Formula	Space group	Method	Result
K3UV2Se6	C2/m	r²SCAN+rVV10	enthalpy of formation -1.40 eV atom⁻¹
iron tetraphosphide	#14	r²SCAN shifted to the HSE06 gap	refractive index in the long-wavelength limit 3.71; clamped-ion dielectric permittivity ε(∞) 13.8; RI at 589 nm 4.35; long-wavelength refractive-index anisotropy 0.144; optical anisotropy Δn (589 nm) 0.406; direct absorption edge (α = 1 μm⁻¹) 1.87 eV
Fe3Ir2Pd	P4/mmm	r2SCAN meta-GGA	electronic DOS at the Fermi energy 0.59 per eV per atom
Ag6 Pd1 Pt2	#12	r2SCAN meta-GGA	intraband plasma frequency 5.18 eV; r.m.s. Fermi speed 7.09 ×10⁵ m/s; ρ·λ 14.5 ×10⁻¹⁶ Ω m²; lowest Drude plasma frequency 4.73 eV; maximum plasma frequency 5.83 eV; ρ<sub>0λ</sub> along the best axis 13.1 ×10⁻¹⁶ Ω m²